Compound  System  Theory  Remark  Energy relative to the monoclinic phase [meV per formula unit]
Pbcn-phase HfO2 with Ge substituting 18.8% of the cations  fully relaxed Hf26Ge6O64 supercell, one special quasi-random structure  DFT-r2SCAN  not checked against measurements; the monoclinic phase is strongly distorted  16.1
antipolar orthorhombic (Pbca) ZrO2 with C on 12.5% of the cation sites  stress-free, one quasi-random Zr28C4O64 cell  DFT (LDA)  not checked against measurements  56.9
ZrO2, tetragonal, S.G. P42/nmc, 12.5% of cation sites occupied by Ge  fully relaxed Zr28Ge4O64 supercell, one special quasi-random structure  DFT (LDA)  the same calculation in r2SCAN+rVV10 missed its lab check; the monoclinic phase is strongly distorted; the tetragonal cell is distorted, and is tetragonal only on average  -23.1
antipolar Pbca-Hf0.5Zr0.5O2 with 37.5% of the host cations replaced by titanium  fully relaxed Ti12Hf10Zr10O64 supercell, one special quasi-random structure  DFT (LDA)  not checked against measurements  64.6
Ga/Nb co-doped tetragonal ZrO2 (P42/nmc) with 12.5% Ga and 12.5% Nb on the cation sites  fully relaxed Zr24Ga4Nb4O64 supercell, one special quasi-random structure  r2SCAN+rVV10  this method missed its lab check; the tetragonal cell is distorted, and is tetragonal only on average  11.8
tetragonal (P42/nmc) Hf0.5Zr0.5O2 with Si on 18.8% of the cation sites  stress-free, one quasi-random Hf13Zr13Si6O64 cell  r2SCAN+rVV10  this method missed its lab check; the monoclinic phase is strongly distorted; the tetragonal cell is distorted, and is tetragonal only on average  -45.1
tetragonal (P42/nmc) Hf0.5Zr0.5O2 with Sn on 37.5% of the cation sites  stress-free, one quasi-random Sn12Hf10Zr10O64 cell  DFT-PBEsol  the same calculation in r2SCAN+rVV10 missed its lab check; the monoclinic phase is strongly distorted  56.8
Ge:ZrO2, tetragonal P42/nmc, 12.5% cation-site substitution, dopants ordered into adjacent cation planes in turn perpendicular to the polar-phase b axis  Zr28Ge4O64 periodic cell, no epitaxial constraint, relaxed lattice  DFT-r2SCAN  the same calculation in r2SCAN+rVV10 missed its lab check; the monoclinic phase is strongly distorted  -1.2
antipolar orthorhombic (Pbca) ZrO2 with Si on 12.5% of the cation sites, with the dopants filling adjacent cation planes in turn, normal to the polar phase's c axis  stress-free, Zr28Si4O64 cell  DFT (LDA)  not checked against measurements; the monoclinic phase is strongly distorted  61.7
antipolar orthorhombic (Pbca) HfO2 with Ge on 25% of the cation sites  stress-free, one quasi-random Hf24Ge8O64 cell  DFT (LDA)  not checked against measurements; the monoclinic phase is strongly distorted  117.9
tetragonal (P42/nmc) HfO2 with Si on 12.5% of the cation sites, with the dopants filling adjacent cation planes in turn, normal to the polar phase's b axis  stress-free, Hf28Si4O64 cell  DFT-PBEsol  the same calculation in r2SCAN+rVV10 missed its lab check; the monoclinic phase is strongly distorted  11.3
HfO2, tetragonal, S.G. P42/nmc, 37.5% of cation sites occupied by Sn  fully relaxed Hf20Sn12O64 supercell, one special quasi-random structure  r2SCAN+rVV10  this method missed its lab check; the monoclinic phase is strongly distorted; the tetragonal cell is distorted, and is tetragonal only on average  69.3